Computed values

| Crystal | Space group | Method | Result |
|---|---|---|---|
| monoclinic C14H8MnN8 | C2/c, no. 15 | r2SCAN+rVV10 | number of 1s electrons per hydrogen atom in filled states 0.7; DOS-weighted average of E − E_VBM over occupied H 1s states -6.98 eV |
| monoclinic Al2O3 (aluminum oxide) | Pm, no. 6 | DFT-r2SCAN | number of 3p electrons per aluminum atom in filled states 0.7; DOS-weighted average of E − E_VBM over occupied Al 3p states -3.60 eV; number of 2p electrons per oxygen atom in filled states 5.2; DOS-weighted average of E − E_VBM over occupied O 2p states -2.60 eV |